DFT results

Mo (Im-3m), free-standing 0.73 nm thick (111) film, 8 atomic layers, with 5.8 Cl atoms/nm² adsorbed in an ordered layer on the top face, 300 K, current along [10-1]
functional: PBEsol on rescaled r²SCAN geometries
remark: not checked against measurements
ballistic conductance per width G/W at -0.2 eV relative to the Fermi level: 5.82 G₀/nm
ballistic conductance per width G/W at -0.1 eV relative to the Fermi level: 6.08 G₀/nm
ballistic conductance per width G/W at +0.1 eV relative to the Fermi level: 4.94 G₀/nm
ballistic conductance per width G/W at +0.2 eV relative to the Fermi level: 3.26 G₀/nm

a-InGaZnO4 at a low density of 4.75 g/cm³, In atom (neighbours O at 2.04 and 2.05 Å; nearest metal Zn at 3.19 Å; 2.96 Å from the defect) with the most spin in its sphere at an O vacancy holding one H (charge 0; as H on metal; the missing O was bonded to 2 In and 1 Ga; nearest metals Ga at 1.8 Å, In at 2.0 Å, In at 3.0 Å, Zn at 3.1 Å and In at 3.8 Å)
functional: LAK on r²SCAN geometries
remark: a learned potential made the glass; this form is never the stable one in HSE06
local s spin magnetization inside the PAW sphere: 0.206 electrons
l = 1 projected spin population in the atom's PAW augmentation sphere: 0.102 electrons
n_d↑ − n_d↓ in the atom's PAW sphere: -0.005 electrons

HfO2 in the polar orthorhombic Pca2₁ phase with Al on 6.25% of the cation sublattice, layered by filling adjacent cation planes ⊥ b in turn, and charge-compensating vacancies on 1.56% of O sites, stress-free, Hf30Al2O63 cell, single domain, axis 1 the long one and 3 along the polarization as counted from fluorite
functional: r²SCAN+rVV10
remark: not checked against measurements
piezoelectric modulus e33: -1.62 C/m2
piezoelectric modulus e31: -2.11 C/m2
piezoelectric modulus e32: -1.50 C/m2
piezoelectric modulus e15: -0.31 C/m2
piezoelectric modulus e24: 0.65 C/m2

AlMe2Cl adsorbed on Ge(100)-(2×1), with one Cl on each dimer atom, coverage 0.78 per nm², intact
functional: RPBE-D3//r²SCAN+rVV10
remark: not checked against measurements; counts from the monomer, though the vapour can be largely dimers; at best metastable, as a reacted form is lower in r2SCAN+rVV10
E_slab+ads − E_slab − E_ads,free: -0.24 eV

SiH4 on bare beta-Si3N4(10-10), coverage 0.76 per nm², intact
functional: r²SCAN+rVV10
remark: at best metastable, as a reacted form is lower in r2SCAN+rVV10
minimum H-Si distance between adsorbate H and surface Si: 1.76 Å
largest change in d(Si–H) from the free to the adsorbed molecule: 0.080 Å

[Cr(OH)(H2O)5]²⁺(aq), octahedral, quartet
functional: ωB97M-V/SMD//B3LYP-D4 with no outer waters
Cr IAO atomic charge: 1.58 e
IAO charge per coordinated H2O (avg.): 0.19 e
hydroxide ligand IAO charge: -0.53 e
net atomic charge of the most positive H from IAO population analysis: 0.449 e
spin population ρ_s(Cr): 2.90

B- and P-doped silica glass with B:P:Si = 3:2:14 (simulated as Si28B6P4O75), reaction P-O + H2O → P-OH + H-O of one molecule with one P-O bond, at the bond with the lowest transition state found
functional: r²SCAN+rVV10
remark: barely checked against measurements; the glass is a bond-switching model; probably about 0.2 eV too low, to judge by coupled cluster on molecules; a higher saddle may lie on the way; the H passes by way of another atom; includes the molecule's move from another atom, where it may react more easily
barrier to reaction from the molecule's energetically most favourable state beside the bond: 1.26 eV

native copper oxide modeled as Cu2O(100) with 5.6 bridging OH nm⁻², reaction OH* + AcOH → OAc* + H2O (AcOH = acetic acid), 1.43 nm² cell
functional: HSE06-D3(BJ)//r²SCAN+rVV10
remark: not checked against measurements
adsorbed-product state energy with respect to the isolated reactants: -0.39 eV
energy of the separated products relative to the separated reactants: 0.06 eV
desorption energy E_des of the gas-phase product: 0.46 eV

bare W(110) slab, isopropoxodimethylaluminium adsorbed, 1.13 nm² cell
functional: optB88-vdW//r²SCAN+rVV10
remark: not checked against measurements
non-dissociative adsorption energy (negative if bound): -2.58 eV

amorphous SiO2 with 4.1 OH per nm², etch step (*O)3Si(OH) + COF2(g) → (*O)3SiF + COF(OH)(g) (COF2 replacing OH), at a site where one Si atom starts bonded to O at 1.59, O at 1.61, O at 1.64, O at 1.65 Å, 1.45 nm² cell
functional: r²SCAN+rVV10
remark: one patch of a glass that a learned potential made; one site of one small amorphous model; the surface is metastable, as it has a lower form
Bader charge of the reacting Si atom in the activated complex: 3.36 e
Bader charge of the reacting O atom in the activated complex: -1.30 e
Bader charge of the reacting C atom in the activated complex: 2.33 e
Bader charge of the reacting F atom in the activated complex: -0.71 e

H/Si(001)-(2×1) (fully covered apart from the reacting sites), band of the scissor of BH2 bonded to Ge and Si (one mode per cell) at the reacting site after the step B2H6(g) → BH3* + BH3(g) (at the two atoms of one dimer (bare Si and bare Ge)), 2.4 nm² cell
functional: PBEsol
remark: not checked against measurements; the product may have lower forms; rough, from few k-points
IR band intensity per simulation cell (sum over both field directions parallel to the surface): 0.2 km/mol

HfN (Fm-3m), random distribution of Al on the Hf sublattice, 2.9 per 100 lattice sites, or 6% of the Hf sites
functional: LDA on PBEsol geometries
N(E_F): 0.30 states/(eV atom)

otherwise H-covered diamond(001)-2×1, reaction Cl* + H* → HCl(g) (recombinative desorption) at the two atoms of one dimer (C-Cl and C-H), 1.01 nm² cell
functional: HSE06-D3(BJ)//r²SCAN+rVV10
remark: not checked against measurements
overall reaction energy, products separated: 3.33 eV

non-crystalline In-Zn oxide of metal composition In:Zn = 1:1, Zn atom (bonded to 4 O; 3.64 Å from the defect) at an O vacancy (charge 0; the missing O was bonded to 2 In and 1 Zn; nearest metals Zn at 1.7 Å, In at 1.7 Å, In at 2.1 Å, In at 3.2 Å and In at 3.4 Å)
functional: r2SCAN
remark: such values missed their lab check; a learned potential made the glass
⁶⁷Zn NQCC (C_Q): -15.7 MHz
η_Q: 0.55

monoclinic HfO2 (-111) surface after fluorination (18.3 × 10¹⁴ F atoms/cm²), reacted HfI4 (split into HfI3 (on F) and I (on Hf)), coverage 0.76 per nm²
functional: r²SCAN on r²SCAN+rVV10 geometries
remark: the surface is metastable, as it has a lower form; other products may be lower
adsorption-induced vacuum level shift ΔE_vac (relative to the surface without adsorbate): 0.38 eV

a (110) superlattice of rock-salt MgO and BeO, 2 and 2 cation planes in turn, stress-free
functional: PBEsol
remark: not checked against measurements; the rock-salt cell is probably only metastable
ΔE vs. 0.5 rocksalt MgO + 0.5 wurtzite BeO: 428.5 meV per formula unit

gas-phase dissociative ionization e⁻ + InMe2(OAc) → InMe2 + OAc⁺ (rearranged) + 2 e⁻
functional: r²SCAN-D4//ωB97X-D3(BJ)
remark: not checked against measurements
thermochemical threshold at 0 K: 12.24 eV

hydroxylated MgO(111) surface (13.1 bridging OH per nm²) after adsorption of 4.4 HF per nm², 0.92 nm² cell
functional: RPBE//r²SCAN+rVV10
remark: a rebuilt layer, which a real surface needn't reach
shift of the vacuum level from the unmodified surface, relative to the potential deep in the slab: 2.38 eV

amorphous In-Ga oxide (In:Ga = 2:1), Ga atom (bonded to 4 O at 1.83 to 1.85 Å), defect-free, quenched sample 1
functional: r²SCAN with semicore states
remark: such values missed their lab check; a learned potential made the glass
⁷¹Ga C_Q: -10.3 MHz

freestanding ZrO2 membrane with (010) faces and 6 cation layers, derived from the polar oIII polymorph (Pca2_1), polar axis c, with 2 × (O replaced by 2 F) on each face per 27 Å² cell
functional: r²SCAN+rVV10
remark: not checked against measurements; it may have no barrier to the lower form; only metastable
mean bond length of F bound to 1 cation (at the face with the higher vacuum level): 1.88 Å
mean Bader charge of F bound to 1 cation (at the face with the higher vacuum level): -0.65 e
average bond length of 2-fold coordinated F at the surface with the higher vacuum level: 2.14 Å
mean Bader charge on F atoms coordinated to 2 cations on the higher-vacuum-level face: -0.75 e
average bond length of 4-fold coordinated O at the surface with the higher vacuum level: 2.18 Å
mean Bader charge on O atoms coordinated to 4 cations on the higher-vacuum-level face: -1.35 e

stack of monoclinic HfO2(010) between Pt(111) electrodes, interface 2
functional: PBEsol
remark: one small model of the interface; the same calculation in HSE06 failed its lab check on electron barriers
p-type Schottky barrier height (Fermi level to oxide VBM): 2.19 eV

In2O3 (amorphous), O atom (of a hydroxyl; neighbours In at 2.14 Å (which has 6 O), In at 2.17 Å (6 O), In at 2.20 Å (5 O); H at 1.044 Å; 1.04 Å from the defect) at interstitial H (charge +1; as a hydroxyl; nearest metals In at 2.5 Å, In at 2.6 Å, In at 2.7 Å, In at 2.7 Å and In at 2.7 Å)
functional: r2SCAN
remark: not checked against measurements; a learned potential made the glass; without the cell's charged background, about 0.2 eV higher per unit of positive charge; with the core hole its sign may differ
initial-state O 1s binding energy relative to the average for oxygen in the defect-free film: 0.42 eV
initial-state chemical shift of the O 1s XPS binding energy from the same atom's defect-free value: 0.39 eV

Ni_6 on clean GaN(10-10), unreacted with the surface
functional: PBEsol
remark: the same calculation in r2SCAN+rVV10 missed its lab check; the program warned about an electronic state; the flat form isn't level
energy of the heaped or upright form less the flat-lying form: 0.24 eV

gas-phase negative ion formation via e⁻ + BCl(PH3) → B(PH3) + Cl⁻
functional: ωB97M-V//ωB97X-D3(BJ)
remark: not checked against measurements; a ground state's spin is unsure; the neutral has a lower form
thermochemical threshold at 0 K: 1.39 eV